Computed values

When a (001)-oriented surface of NbSi6Ta2 in No. 21 (19.7 Å thin film) is calculated with LDA, the WF is 4.29 eV.